1. monoclinic hafnium oxide, Cd atom occupying a Hf lattice site: DD-RSH-CAM (remark: a charge may not be stable) transition level above valence band (+2/+1) 1.30 eV, transition level below conduction band (+2/+1) 5.48 eV, transition level above valence band (+1/0) 1.51 eV, transition level below conduction band (+1/0) 5.27 eV
2. cubic yttrium oxide, interstitial Pt: HSE (remark: a lower state may be missing; spin-orbit coupling matters here, and is left out; less sure for a partly filled d or f shell; a charge may not be stable; the host's gap may be too narrow; this method missed its lab check) transition level above valence band (+4/+3) 1.49 eV, transition level below conduction band (+4/+3) 4.16 eV, transition level above valence band (+3/+2) 1.50 eV, transition level below conduction band (+3/+2) 4.16 eV
3. 4H-silicon carbide, vacancy-vacancy pair (V_Si–V_Si), both on k sites of Si, spin moment 3 μB in charge state -1 and 4 μB in charge state -2: r²SCAN (remark: the same atoms are lower as another defect; the spin is unsure; the pair isn't bound at some charges; this method missed its lab check) transition level above valence band (-1/-2) 1.29 eV, transition level below conduction band (-1/-2) 1.32 eV
4. wurtzite gallium nitride, B-B pair (B_Ga–B_Ga), lowest formation energy configuration for each q: HSE (remark: the pair may not be bound; its two charges lie on unlike sites or axes; not checked against measurements) transition level above valence band (+1/0) 0.94 eV, pressure coefficient of the transition level's height above the valence band (+1/0) -46 meV/GPa, pressure coefficient of the transition level's depth below the conduction band (+1/0) 84 meV/GPa
5. N interstitial inside the layer of free-standing monolayer 2H-MoSe2: r2SCAN+rVV10 (remark: the same atoms are lower as another defect; such values missed their lab check) transition level above valence band (+1/0) 0.14 eV, transition level below conduction band (+1/0) 1.43 eV, transition level relative to the vacuum level (+1/0) -5.44 eV, transition level above valence band (0/-1) 1.80 eV, transition level below conduction band (0/-1) -0.23 eV, transition level relative to the vacuum level (0/-1) -3.78 eV
6. InGaZnO4 (IGZO) in P2/m, no. 10, Ag atom occupying a Ga lattice site, cation-ordered cell, M = 1 μB at charge +1, M = 0 μB at charge 0: HISS (remark: this method missed its lab check) transition level above valence band (+1/0) 0.79 eV, transition level below conduction band (+1/0) 3.26 eV
7. Li-atom interstitial in amorphous SiCN:H film material with hydrogen concentration of 21 at.%, mean over the most stable site of each cell: r2SCAN+rVV10 on r2SCAN geometries (remark: not checked against measurements; the glass is a bond-switching model; the guest binds to a flaw of the glass in some cells; charge or spin leaves the guest in some cells) transition level above valence band (+1/0) 1.54 eV
8. interstitial In atom in OSG (SiCOH) with two methyl groups per three Si atoms, mean over the most stable site of each cell: PBEsol on r2SCAN geometries (remark: not checked against measurements; the glass is a bond-switching model) transition level above valence band (+1/0) 4.31 eV
9. 2H-tungsten disulfide in P63/mmc, no. 194, Ni atom occupying a W lattice site: G0W0 from r2SCAN + r2SCAN+rVV10 relaxation energies (remark: less sure for a partly filled d or f shell; a charge may not be stable; a lower state may be missing; a doubtful quasiparticle; not converged with the cell's size; not checked against measurements) transition level above valence band (-1/-2) 1.51 eV
10. diamond-cubic Ge in Fd-3m, Ag on Ge's site: r2SCAN with HSE06 band edges (remark: an unsure finite-size correction; spin-orbit coupling matters here, and is left out; less sure for a partly filled d or f shell; this method missed its lab check) transition level above valence band (0/-1) 0.35 eV, transition level below conduction band (0/-1) 0.41 eV; vs experiment: Ge (Fd-3m): defect level above the valence band 0.58 eV (for Ag, 300 K, acceptor), defect level below the conduction band 0.09 eV (for Ag, acceptor)
11. bromellite (beryllium oxide), interstitial Si: G0W0 from r2SCAN + r2SCAN relaxation energies (remark: a lower state may be missing; the host's gap may be too narrow; not converged with the cell's size; not checked against measurements) transition level above valence band (0/-1) 7.53 eV, transition level above valence band (-1/-2) 8.13 eV
12. ordered In0.125Al0.875N in Cm, no. 8, Mg atom occupying an Al lattice site, ordered compound, not a random alloy, Wyckoff site 2a, 4 × N at d_avg = 1.91 Å: DD-RSH-CAM (remark: this method missed its lab check) transition level above valence band (0/-1) 1.12 eV, transition level below conduction band (0/-1) 4.10 eV